DFT results

Within ωB97M-V//r2SCAN+rVV10, the reaction O-[C6H15Si]* + Ru(EtCp)2 → O-Ru(EtCp)* + [C6H15Si]EtCp (Ru(EtCp)2 = bis(ethylcyclopentadienyl)ruthenium) at a full inhibitor layer of (tert-butyl)(dimethylamino)dimethylsilane (bound by SiMe2(tBu)(NMe2) + H* → SiC6H15* + C2H7N; 0.7 per nm²) on methylated amorphous SiO2 (a model of SiOCH), with 2.8 Si-CH3 and 1.4 OH per nm² (1.45 nm² cell) (remark: not checked against measurements; a structure isn't fully relaxed; from a constrained structure, not a true saddle; one patch of a glass that a learned potential made; the slab may have a lower form) is found to have a transition-state energy referenced to the reactants at infinite separation of 2.46 eV and an ETS − EIS, with the adsorbed state as initial state (IS) of 3.39 eV.

Within PBE0-D3(BJ) on r2SCAN+rVV10 geometries, the reaction B-O + H2 → B-H + H-O of one molecule with one B-O bond in borophosphosilicate glass (Si28B6P4O75, B:P:Si = 3:2:14) (for cleavage of one typical 1.37 Å bond between the B under attack (bound to 3 O) and the departing O (bound to 1 B and 1 Si, bond angle 138°)) (remark: barely checked against measurements; the glass is a bond-switching model; probably about 0.2 eV too low, to judge by coupled cluster on molecules) is found to have a ΔE‡ (relative to the separated gas molecule and glass) of 2.12 eV and an ETS − E(lowest state of the molecule beside the bond) of 2.23 eV.

Within optB88-vdW//r2SCAN+rVV10, the reaction SiH2I2 → SiHI2* + H* at a full inhibitor layer of aniline (bound by aniline → C6H6N* + ½ H2; 5.4 per nm²), less one molecule per cell, on bare copper(111) (1.48 nm² of surface per supercell) (remark: not checked against measurements; the top may be a constrained point on the way into the layer) is found to have a transition-state energy referenced to the reactants at infinite separation of 0.16 eV and an inhibitor-induced shift in transition-state energy (inhibited minus uninhibited surface, each at its best site) of 0.81 eV.

Within rev-vdW-DF2//r2SCAN+rVV10, the reaction Mo(NtBu)2(NMe2)2 → Mo(NtBu)(NMe2)2* + NtBu* (Mo(NtBu)2(NMe2)2 = bis(tert-butylimido)bis(dimethylamido)molybdenum) at a full inhibitor layer of 3-hexyne (bound by hexyne → C6H9* + ½ H2; 3.4 per nm²), less one molecule per cell, on bare W(110) (1.48 nm² cell) (remark: not checked against measurements; from a constrained structure, not a true saddle) is found to have a transition-state energy referenced to the reactants at infinite separation of 4.32 eV, an ETS − EIS, with the adsorbed state as initial state (IS) of 5.10 eV and an inhibitor-induced shift in transition-state energy (inhibited minus uninhibited surface, each at its best site) of 8.78 eV.

Within r2SCAN+rVV10, the reaction [C5HF6O2]* + Mo(CO)6 → [C5HF6O2]Mo(CO)5* + CO at a full inhibitor layer of hexafluoroacetylacetone (enol) (bound by Hhfac + OH* → C5HO2F6* + H2O; 2.7 per nm²) on amorphous Al2O3 with 7.2 OH per nm² (1.11 nm² cell) (remark: not checked against measurements; from a constrained structure, not a true saddle; one patch of a glass that a learned potential made; the slab has a lower form) is found to have a transition-state energy referenced to the reactants at infinite separation of 1.39 eV and an ETS − EIS, with the adsorbed state as initial state (IS) of 1.94 eV.

Within rev-vdW-DF2 on r2SCAN+rVV10 geometries, the reaction B-O + HF → B-F + H-O of one molecule with one B-O bond in BSG dielectric containing four boron atoms per 15 silicon atoms (represented by Si30B8O72) (avg. over 3 typical bond sites) (remark: barely checked against measurements; the glass is a bond-switching model; probably about 0.2 eV too low, to judge by coupled cluster on molecules; at some sites the attacked bond doesn't fully break) is found to have a ΔE‡ (relative to the separated gas molecule and glass) of 0.67 eV and an ETS − E(lowest state of the molecule beside the bond) of 1.04 eV.

Within ωB97M-V//r2SCAN+rVV10, the reaction [C2H3O2]* + Mo(MeCp)(CO)2(NO) → [C2H3O2]Mo(MeCp)(CO)(NO)* + CO (Mo(MeCp)(CO)2(NO) = dicarbonyl(methylcyclopentadienyl)(nitrosyl)molybdenum) at a full inhibitor layer of acetic acid (bound by AcOH + NH2* → C2H3O2* + NH3; 4.3 per nm²), less one molecule per cell, on amorphous Si3N4, surface groups: 4.3 NH2/nm² + 4.3 NH/nm² (1.16 nm² of surface per supercell) (remark: not checked against measurements; its edge-sharing tetrahedra may be unusually reactive; one patch of a glass that a learned potential made; the slab has a lower form) is found to have a transition-state energy referenced to the reactants at infinite separation of 0.64 eV, an ETS − EIS, with the adsorbed state as initial state (IS) of 1.61 eV, a ΔEr for forming the adsorbed products from the non-interacting reactants of 0.06 eV and a reaction energy from the separated reactants to the separated products of 0.35 eV.

The reaction TiCl4 → TiCl4* (between the inhibitors) at a full inhibitor layer of butanethiol (bound by BuSH → C4H9S* + ½ H2; 5.7 per nm²), less one molecule per cell, on bare ruthenium(0001) (1.57 nm² of surface per supercell) was studied in r2SCAN+rVV10 (remark: not checked against measurements; the inhibitors move aside, over an unknown barrier; the top may be a constrained point on the way into the layer), where its transition-state energy referenced to the reactants at infinite separation equals -0.33 eV.

The etch step (*Si)SiBr3 + Br(g) → *Si• + SiBr4(g) (Br• breaking the last Si-Si back bond) on Si(111) with every top Si atom bearing a single H (periodic surface cell, 1.15 nm² in area) was studied in RPBE//r2SCAN+rVV10 (remark: r2SCAN+rVV10 missed its lab check on barriers; a barrierless path may exist; its electronic state is in doubt; semilocal DFT tends to lower or remove radicals' barriers; without the halogen atom's spin-orbit coupling), where its energy of the TS referenced to the separated reactants equals 0.32 eV.

The reaction Si-O + HCl → Si-Cl + H-O of one molecule with one Si-O bond in amorphous organosilica (SiCOH) with a quarter of its siloxane linkages replaced by Si-CH2-Si (represented by Si32C16O48H32) (representative scissile bond of 1.63 Å, attacked Si center bearing 3 O and 1 C, departing O 2-fold coordinated by Si with a bond angle of 140°) was studied in rev-vdW-DF2 on r2SCAN+rVV10 geometries (remark: barely checked against measurements; the glass is a bond-switching model; probably about 0.2 eV too low, to judge by coupled cluster on molecules; the attacked bond doesn't fully break), where its ΔE‡ (relative to the separated gas molecule and glass) equals 1.42 eV and its ETS − E(lowest state of the molecule beside the bond) equals 1.76 eV.

Within r2SCAN+rVV10, the reaction O-H* + HfCp2Cl2 → O-Hf(C5H5)Cl2* + CpH (HfCp2Cl2 = dichlorobis(cyclopentadienyl)hafnium) at a full inhibitor layer of butanethiol (bound by BuSH + OH* → C4H9S* + H2O; 3.3 per nm²), less one molecule per cell, on amorphous HfO2 with 6.7 OH per nm² (1.19 nm² cell) (remark: not checked against measurements; from a constrained structure, not a true saddle; one patch of a glass that a learned potential made) is found to have a transition-state energy referenced to the reactants at infinite separation of 0.33 eV, an ETS − EIS, with the adsorbed state as initial state (IS) of 1.16 eV and an inhibitor-induced shift in transition-state energy (inhibited minus uninhibited surface, each at its best site) of 1.04 eV.

The reaction Ru(tmm)(CO)3 → Ru(tmm)(CO)2* + CO* (Ru(tmm)(CO)3 = tricarbonyl(trimethylenemethane)ruthenium) at a full inhibitor layer of acetic acid (bound by AcOH → C2H3O2* + ½ H2; 5.6 per nm²) on bare TiN(100) (1.78 nm² cell) was studied in rev-vdW-DF2//r2SCAN+rVV10 (remark: not checked against measurements; from a constrained structure, not a true saddle; its electronic state is in doubt), where its transition-state energy referenced to the reactants at infinite separation equals 3.20 eV, its ETS − EIS, with the adsorbed state as initial state (IS) equals 3.59 eV and its inhibitor-induced shift in transition-state energy (inhibited minus uninhibited surface, each at its best site) equals 3.50 eV.